First-principles data

GaB2AsSb2 (Imm2)
functional: PBEsol0
computed min. direct gap: 2.585 eV

La2MnSiO6 (P-1)
functional: PW91
remark: not the ground state
largest local magnetic moment (spin contribution): 4.354 Bohr magnetons

Mg2PBr (P3m1)
functional: PET-MAD-S 1.6 (machine-learned potential)
enthalpy of formation: -1.16 eV per atom

SbBiSe2Te, sheet
functional: DFT (PBEsol)
remark: doubtful
ionization potential (IP): 5.15 eV